First-principles data

When O at the coincidence interface of Ir(111) with Ti-terminated TiN(111) (most stable site, one solute atom per 1.02 nm², matched at 16:13 surface cells, rotated by 13.9°, TiN strained by 0.8% and 0.8%) is calculated with r2SCAN (remark: an idealized interface, with no sites tried inside the TiN), the nearest Ti neighbor distance of the O solute is 1.88 Å, the nearest Ir neighbor distance of the O solute is 1.94 Å, the nearest N neighbor distance of the O solute is 2.49 Å, the Bader charge of the O solute is -1.18 e and the Voronoi cell volume of the O solute is 9.5 Å^3.